Computed values

formation of MoO2(SiClF2)Cl from MoO2Cl2 and SiF2 via gas-phase insertion by CCSD(T)//ωB97X-D3(BJ) (remark: the same calculation in ωB97M-V missed its lab check on transition metals' reaction enthalpies; a species has a lower, rearranged form) -> enthalpy change of the reaction at 298 K -106.4 kJ mol⁻¹
the gas-phase reaction AlMe3 + H2O → AlMe2(OH) + CH4 by CCSD(T)//PBE0-D3(BJ) (remark: not checked against measurements) -> reaction enthalpy ΔHr at T = 298 K -146.8 kJ mol⁻¹
gas-phase reaction Zn(OMe)2 + NH3 → Zn(NH2)(OMe) + MeOH by PBE0-D3(BJ) (remark: not checked against measurements) -> reaction enthalpy ΔHr at T = 298 K 8.6 kJ mol⁻¹, entropy change of the reaction at 298 K and 1 bar 15 J/(mol K)
the gas-phase protolysis IrCp(CO)2 + HI → IrI(CO)2 + CpH by PW6B95-D3(BJ)//ωB97X-D3(BJ) (remark: the same calculation in ωB97M-V missed its lab check on transition metals' reaction enthalpies) -> enthalpy change of the reaction at 298 K 76.8 kJ mol⁻¹
gas-phase reaction CH2CHCHCHCCH → CH2CCHCHCCH + H by rev-vdW-DF2//PBE0-D3(BJ) -> reaction enthalpy ΔrH at T = 298 K 384.7 kJ mol⁻¹
gas-phase reaction BCl2(NMe2) → BHCl2 + MeN=CH2 by PBE0-D3(BJ) (remark: not checked against measurements) -> reaction enthalpy ΔHr at T = 298 K 241.9 kJ mol⁻¹, entropy change of the reaction at 298 K and 1 bar 174 J/(mol K)
gas-phase reaction SiI3OCH3 → SiIOCH3 + I2 by PBE0-D3(BJ) (remark: not checked against measurements) -> reaction enthalpy ΔrH at T = 298 K 284.0 kJ mol⁻¹, ΔrS(298 K, 1 bar) 162 J/(mol K)
the gas-phase abstraction IrH(CO)4 + OH → Ir(CO)4 + H2O by ωB97M-V//ωB97X-D3(BJ) (remark: this method missed its lab check on transition metals' reaction enthalpies; strong spin-orbit coupling is left out) -> enthalpy change of the reaction at 298 K -177.0 kJ mol⁻¹, reaction Gibbs free energy (T = 100 °C, p = 1 bar) -178.6 kJ mol⁻¹, reaction Gibbs free energy (T = 200 °C, p = 1 bar) -178.9 kJ mol⁻¹, reaction Gibbs free energy (T = 300 °C, p = 1 bar) -179.0 kJ mol⁻¹, reaction Gibbs free energy (T = 400 °C, p = 1 bar) -179.1 kJ mol⁻¹
gas-phase ligand exchange Pt(CH3)2(cod) + SiH2Cl2 → Pt(CH3)(cod)Cl + SiH2ClCH3, cod: 1,5-cyclooctadiene by ωB97M-V//ωB97X-D3(BJ) (remark: not checked against measurements) -> enthalpy change of the reaction at 298 K -34.5 kJ mol⁻¹, reaction Gibbs free energy (T = 100 °C, p = 1 bar) -38.4 kJ mol⁻¹, reaction Gibbs free energy (T = 200 °C, p = 1 bar) -39.3 kJ mol⁻¹, reaction Gibbs free energy (T = 300 °C, p = 1 bar) -40.1 kJ mol⁻¹, reaction Gibbs free energy (T = 400 °C, p = 1 bar) -40.9 kJ mol⁻¹
the gas-phase reaction Al(C2H5)2(MeCp) → Al(C2H5)2 + MeCp by PBE0-D3(BJ) (remark: not checked against measurements) -> reaction enthalpy ΔrH at T = 298 K 319.7 kJ mol⁻¹, ΔrS(298 K, 1 bar) 206 J/(mol K)
gas-phase reaction Rh(EtCp)(chd) → Rh(cyclo[CH2CHCHCHCHCH]) + EtCpH, EtCpH: 1-ethylcyclopentadiene, chd: 1,3-cyclohexadiene by rev-vdW-DF2//PBE0-D3(BJ) (remark: not checked against measurements; a ground state's spin is unsure) -> reaction enthalpy ΔrH at T = 298 K 340.1 kJ mol⁻¹
gas-phase reaction WOCl4 → WCl4 + O by RPBE//PBE0-D3(BJ) (remark: not checked against measurements) -> reaction enthalpy ΔrH at T = 298 K 607.0 kJ mol⁻¹
the gas-phase reaction BH2(vinyl) → BH3 + C2H2 by PBE0-D3(BJ) (remark: not checked against measurements) -> reaction enthalpy ΔHr at T = 298 K 230.2 kJ mol⁻¹, entropy change of the reaction at 298 K and 1 bar 123 J/(mol K)
the gas-phase reaction HfCp2Cl2 + SiH(NH2)3 → HfHCp2Cl + SiCl(NH2)3, second reactant: a molecular model of a hydride on nitride; surface modeled: silicon nitride by r2SCAN-D4//ωB97X-D3(BJ) (remark: not checked against measurements) -> enthalpy change of the reaction at 298 K 52.9 kJ mol⁻¹
the gas-phase reaction Ta(OMe)5 + SiH4 → TaH(OMe)4 + SiH3(OMe) by CCSD(T)//PBE0-D3(BJ) (remark: not checked against measurements) -> reaction enthalpy ΔHr at T = 298 K 50.4 kJ mol⁻¹
gas-phase reaction Al(CH3CH(CH2)CH3)2(EtCp) → Al(CH3CH(CH2)CH3)2 + EtCp by PBE0-D3(BJ) (remark: not checked against measurements) -> reaction enthalpy ΔrH at T = 298 K 324.4 kJ mol⁻¹, ΔrS(298 K, 1 bar) 209 J/(mol K)
the gas-phase reaction BMe2(iBu) → BHMe2 + Me2C=CH2 by CCSD(T)//PBE0-D3(BJ) (remark: not checked against measurements) -> reaction enthalpy ΔHr at T = 298 K 115.7 kJ mol⁻¹
the gas-phase reaction B(OEt)3 → BH(OEt)2 + MeCHO by CCSD(T)//PBE0-D3(BJ) (remark: not checked against measurements) -> reaction enthalpy ΔHr at T = 298 K 187.1 kJ mol⁻¹
bimolecular gas-phase addition step CH3OH + MoO2Cl2 → MoO(CH3O)(OH)Cl2 by PW6B95-D3(BJ)//ωB97X-D3(BJ) (remark: not checked against measurements) -> enthalpy change of the reaction at 298 K -27.6 kJ mol⁻¹
gas-phase abstraction reaction of H atoms with SiHF3 to give SiF3 and H2 by ωB97M-V//ωB97X-D3(BJ) -> enthalpy change of the reaction at 298 K -8.9 kJ mol⁻¹, reaction Gibbs free energy (T = 100 °C, p = 1 bar) -16.8 kJ mol⁻¹, reaction Gibbs free energy (T = 200 °C, p = 1 bar) -19.0 kJ mol⁻¹, reaction Gibbs free energy (T = 300 °C, p = 1 bar) -21.1 kJ mol⁻¹, reaction Gibbs free energy (T = 400 °C, p = 1 bar) -23.2 kJ mol⁻¹
formation of Rh(SiClF2)(PF3)2 from RhCl(PF3)2 and SiF2 via gas-phase insertion by ωB97M-V//ωB97X-D3(BJ) (remark: this method missed its lab check on transition metals' reaction enthalpies; the bond is only partly broken in the product) -> enthalpy change of the reaction at 298 K -209.6 kJ mol⁻¹, reaction Gibbs free energy (T = 100 °C, p = 1 bar) -143.5 kJ mol⁻¹, reaction Gibbs free energy (T = 200 °C, p = 1 bar) -125.2 kJ mol⁻¹, reaction Gibbs free energy (T = 300 °C, p = 1 bar) -107.1 kJ mol⁻¹, reaction Gibbs free energy (T = 400 °C, p = 1 bar) -89.1 kJ mol⁻¹
gas-phase reaction Rh(acac)3 → Rh(acac)2(CH3) + CH3C(O)CHCO, acac: acetylacetonate by rev-vdW-DF2//PBE0-D3(BJ) (remark: not checked against measurements) -> reaction enthalpy ΔrH at T = 298 K 194.0 kJ mol⁻¹
gas-phase protolytic ligand exchange between TiF4 and (CH3)2NNH2 forming Ti(CH3N(CH3)NH)F3 and HF by CCSD(T)//ωB97X-D3(BJ) (remark: the same calculation in ωB97M-V missed its lab check on transition metals' reaction enthalpies) -> enthalpy change of the reaction at 298 K 17.5 kJ mol⁻¹
gas-phase reaction PH2Me → PH + CH4 by ωB97M(2)//PBE0-D3(BJ) (remark: not checked against measurements) -> reaction enthalpy ΔHr at T = 298 K 185.3 kJ mol⁻¹